Computed values

According to r2SCAN + SOC, Sn4RuMn (space group I4/mcm, No. 140) has a Mn orbital moment for magnetization along the c axis of 0.006 Bohr magnetons and an orbital moment per Mn atom (M ∥ a) of 0.029 Bohr magnetons. According to r2SCAN + SOC, Mn2Ca2Si2C (space group I4/mmm, No. 139) has a Mn orbital moment for magnetization along the c axis of 0.004 Bohr magnetons, a Si orbital moment for magnetization along the c axis of -0.002 Bohr magnetons, a C orbital moment for magnetization along the c axis of -0.004 Bohr magnetons, an orbital moment per Mn atom (M ∥ a) of 0.006 Bohr magnetons and an orbital moment per Si atom (M ∥ a) of -0.002 Bohr magnetons. According to r2SCAN + SOC, KBiMnCl6 (space group P-31c) has a Mn orbital moment for magnetization along the c axis of 0.005 Bohr magnetons and a μ_orb of Mn (spins ∥ [1 −1 0]) of 0.006 Bohr magnetons. At the r2SCAN + SOC level, MgMnRh2 (space group P4/mmm) shows a Mn orbital moment for magnetization along the c axis of 0.021 Bohr magnetons, a Rh orbital moment for magnetization along the c axis of 0.010 Bohr magnetons, a μ_orb of Mn (spins ∥ [1 −1 0]) of 0.019 Bohr magnetons and a μ_orb of Rh (spins ∥ [1 −1 0]) of 0.004 Bohr magnetons. According to r2SCAN + SOC, Au6PdV (space group P4/mmm, No. 123) has an orbital magnetic moment of vanadium with spins along the b axis of 0.067 Bohr magnetons and a V orbital moment for magnetization along the c axis of 0.042 Bohr magnetons. According to r2SCAN + SOC, TiV4Mn (space group C2/m) has an orbital magnetic moment of manganese with spins along the b axis of 0.006 Bohr magnetons, a Ti orbital moment for magnetization along [0.70 0 1] of -0.006 Bohr magnetons and a Mn orbital moment for magnetization along [0.70 0 1] of 0.007 Bohr magnetons. According to r2SCAN + SOC, VCrP2 (space group P-3m1) has a μ_orb of Cr (spins ∥ [1 2 −3]) of -0.012 Bohr magnetons and an orbital moment per Cr atom (M ∥ a) of -0.010 Bohr magnetons. According to r2SCAN + SOC, Pd8Fe2Te (space group C2/m, No. 12) has a Fe orbital moment for magnetization along [−0.07 0 1] of 0.052 Bohr magnetons and an orbital magnetic moment of iron with spins along the b axis of 0.052 Bohr magnetons. According to r2SCAN + SOC, CrCoGe (space group P63/mmc) has a Cr orbital moment for magnetization along the c axis of -0.001 Bohr magnetons and an orbital moment per Cr atom (M ∥ a) of -0.004 Bohr magnetons. According to r2SCAN + SOC, Y2MnNi3As4 (space group P-4m2) has a Mn orbital moment for magnetization along the c axis of 0.017 Bohr magnetons and an orbital moment per Mn atom (M ∥ a) of 0.023 Bohr magnetons. At the r2SCAN + SOC level, InCo2Y2 (space group Immm, No. 71) shows an Y orbital moment for magnetization along the c axis of -0.012 Bohr magnetons and an orbital moment per Y atom (M ∥ a) of -0.009 Bohr magnetons. According to r2SCAN + SOC, CuIrNi2 (space group P4/mmm, No. 123) has a Ni orbital moment for magnetization along the c axis of 0.035 Bohr magnetons, an Ir orbital moment for magnetization along the c axis of 0.082 Bohr magnetons, an orbital moment per Ni atom (M ∥ a) of 0.020 Bohr magnetons and an orbital moment per Ir atom (M ∥ a) of 0.054 Bohr magnetons. At the r2SCAN + SOC level, TaNiRhGa (space group I-4m2) shows a Ta orbital moment for magnetization along the c axis of -0.006 Bohr magnetons and a Ga orbital moment for magnetization along the c axis of -0.007 Bohr magnetons. At the r2SCAN + SOC level, TcK2I2Cl4 (space group C2/m, No. 12) shows an orbital magnetic moment of technetium with spins along the b axis of 0.047 Bohr magnetons, an orbital magnetic moment of chlorine with spins along the b axis of 0.003 Bohr magnetons, a Tc orbital moment for magnetization along [−0.23 0 1] of 0.050 Bohr magnetons and a Cl orbital moment for magnetization along [−0.23 0 1] of 0.002 Bohr magnetons. At the r2SCAN + SOC level, Co6Mn5Mo (space group Immm, No. 71) shows a Mo orbital moment for magnetization along the c axis of 0.008 Bohr magnetons and an orbital magnetic moment of molybdenum with spins along the b axis of 0.009 Bohr magnetons. At the r2SCAN + SOC level, CrAg2TlF8 (space group P2/m, No. 10) shows a Cr orbital moment for magnetization along [−0.86 0 1] of -0.028 Bohr magnetons and a Cr orbital moment for magnetization along [1 0 0.80] of -0.030 Bohr magnetons.